low cordierite Al4Mg2O18Si5, Li incorporated on the Mg sublattice (Li_Mg) | DFT-HSE06 (remark: further charges may be stable) | transition level above valence band (0/-1): 0.72 eV | transition level below conduction band (0/-1): 6.00 eV
Cl4K2Zn (Pna21, #33), (010) face, top layer K, then 2 Cl | r2SCAN+rVV10 | outer atoms move out from slab middle (K): -0.20 Å
Al3RuSc2 (P63/mmc, #194), (10-10) face, top layer Sc2Al, then 2 Al | DFT-r2SCAN | tensile surface stress averaged over directions: 1.9 N/m
LaP6Si2 (Cmc21, #36), C incorporated on the P sublattice (C_P), 4a position with (x, y, z) = (0, 0.16, 0.72) | r2SCAN with HSE06 band edges | emission width at 300 K (electron capture at charge 0): 0.30 eV
NaSe2Sm (R-3m, #166), Sm interstitial (Sm_i) | r2SCAN+rVV10 with HSE06 band edges (remark: further charges may be stable) | unpaired electrons outside 4f shells (charge +3): 0.00 | unpaired electrons outside 4f shells (charge +2): 1 | unpaired electrons outside 4f shells (charge +1): 0.00
K3AlP2 (P-1), Si on P's site, site 2i at 0.5 0.83 0.32, in the growth that favours it most | r2SCAN+rVV10 with HSE06 band edges (remark: further charges may be stable) | formation energy with Fermi level at valence band top (charge +1): 1.45 eV | formation energy with Fermi level at valence band top (charge 0): 0.86 eV | formation energy with Fermi level at valence band top (charge -1): 1.67 eV
InGa3As4 (P-43m) | r2SCAN+rVV10 | nearest neighbours (Ga–As): 2.46 Å | nearest neighbours (In–As): 2.59 Å
8H-SZn, S on the Zn site (S_Zn), Wyck. 2b, frac. coords. 1/3 2/3 0.75 | DFT-HSE06 | transition level above valence band (-1/-2): 2.14 eV | transition level below conduction band (-1/-2): 1.24 eV
ClNdO (P4/nmm, #129), Tb incorporated on the Nd sublattice (Tb_Nd), growth conditions most conducive to defect formation | r2SCAN with HSE06 band edges (remark: further charges may be stable) | formation energy with Fermi level at valence band top (charge 0): 0.08 eV
Bi4O7 (P-1, #2), F incorporated on the O sublattice (F_O), Wyckoff position 2i (0.29, 0.05, 0.44), chemical potentials set by the decomposition products | r2SCAN with HSE06 band edges | formation energy with Fermi level at valence band top (charge +1): -0.84 eV
Cs2Te2 (Pbam, #55), O incorporated on the Te sublattice (O_Te) | r2SCAN+rVV10 with HSE06 band edges (remark: further charges may be stable) | unpaired electrons (charge +1): 1 | unpaired electrons (charge 0): 0.00
MoSi2-type CuZr2, (001) face, top layer Zr, then Cu | DFT-r2SCAN | outer atoms move out from slab middle (Zr): -0.10 Å